* C16H11ClOSe (space group P-1): r2SCAN+rVV10 electron effective mass along a direction 2° from [100] 2.4 mₑ, effective electron mass at 3° to the b* axis 36 mₑ